crystal	symmetry	system	theory	result
Al4BSb5	#160	-	GGA-PBEsol	ΔHf 0.09 eV atom⁻¹
Y2MoO6	#121	on the lattice of Lu2MoO6	HSE	avg. NN distance rNN 1.965 Å; Y-site bond length averaged over the 6 nearest neighbours 2.248 Å
SbInSe3	#11	-	GGA-PBEsol	ΔHf -0.38 eV atom⁻¹
BeCdSn2As4	I-42m	-	GGA-PBEsol	VRH shear modulus G 32.02 GPa; VRH-averaged elastic modulus E 81.79 GPa; single-crystal elastic constant C11 93.18 GPa; single-crystal elastic constant C12 46.15 GPa; single-crystal elastic constant C13 47.03 GPa; single-crystal elastic constant C33 84.56 GPa
Cu5Bi	#12	-	mTASK	computed E_gap 0.00 eV
BaPd2P2	I4/mmm	-	MACE-MPA-0 (machine-learned potential)	VRH shear modulus G 25.58 GPa; VRH-averaged elastic modulus E 67.53 GPa; single-crystal elastic constant C11 115.7 GPa; single-crystal elastic constant C12 28.43 GPa; single-crystal elastic constant C13 48.75 GPa; single-crystal elastic constant C33 81.59 GPa
RbAuH2I4	#23	-	LDA	harmonic average of the effective mass of holes over crystal directions 0.817 m₀
In4BiSb2Se	I-42m	-1% biaxial strain in the (100) plane	GGA-PBEsol	near-Fermi-level density of states (DOS, window half-width ≈ 0.2 eV) 0.261 states/eV per atom; elastic strain energy 0.866 meV atom⁻¹; average in-plane normal stress (+ tensile, − compressive) -0.396 GPa